Calculations on a-Al$_{0.5}$Sn$_{0.5}$O$_{1.5}$N$_{0.17}$/GaN with r2SCAN meta-GGA (remark: a learned potential made the glass) yield a dielectric film density of 4.80 g/cm3. With r2SCAN meta-GGA, we obtain for a-SiO$_{1.22}$N$_{0.52}$/4H-SiC (remark: a learned potential made the glass) a dielectric film density of 2.41 g/cm3 and an optical dielectric constant of the insulator of 2.59. Calculations on amorphous LaLuO3 on 4H-SiC with r2SCAN meta-GGA (remark: a learned potential made the glass) yield a dielectric film density of 7.51 g/cm3 and an optical dielectric constant of the insulator of 3.97. Calculations on a-Al$_{0.9}$Si$_{0.1}$O$_{0.34}$N$_{0.8}$/4H-SiC with r2SCAN meta-GGA (remark: a learned potential made the glass) yield a dielectric film density of 2.94 g/cm3 and an optical dielectric constant of the insulator of 3.77. Calculations on a-Ca$_{0.6}$Si$_{0.4}$O$_{1.02}$N$_{0.25}$/4H-SiC with r2SCAN meta-GGA (remark: a learned potential made the glass) yield a dielectric film density of 2.80 g/cm3 and an optical dielectric constant of the insulator of 2.98. With r2SCAN meta-GGA, we obtain for a-Sc$_{0.8}$Hf$_{0.2}$O$_{1.6}$/4H-SiC (remark: a learned potential made the glass) a dielectric film density of 4.80 g/cm3 and an optical dielectric constant of the insulator of 4.08. With r2SCAN meta-GGA, we obtain for amorphous Al0.6Si0.4O1.7 on GaN (remark: a learned potential made the glass) a dielectric film density of 2.42 g/cm3 and an optical dielectric constant of the insulator of 2.31. Calculations on a-Si$_{0.8}$Al$_{0.2}$O$_{1.9}$/GaN with r2SCAN meta-GGA (remark: a learned potential made the glass) yield a dielectric film density of 2.26 g/cm3 and an optical dielectric constant of the insulator of 2.17. With r2SCAN meta-GGA, we obtain for a-HfO$_{2}$/GaN (remark: a learned potential made the glass) a dielectric film density of 8.91 g/cm3 and an optical dielectric constant of the insulator of 4.13. Calculations on a-AlGaO$_{3}$/GaN with r2SCAN meta-GGA (remark: a learned potential made the glass) yield a dielectric film density of 3.89 g/cm3 and an optical dielectric constant of the insulator of 2.94. With r2SCAN meta-GGA, we obtain for a-La$_{0.6}$Al$_{0.4}$O$_{1.29}$N$_{0.14}$/4H-SiC (remark: a learned potential made the glass) a dielectric film density of 5.11 g/cm3 and an optical dielectric constant of the insulator of 3.82. With r2SCAN meta-GGA, we obtain for amorphous P0.7Hf0.3O2.35 on GaN (remark: a learned potential made the glass) a dielectric film density of 3.31 g/cm3 and an optical dielectric constant of the insulator of 2.28.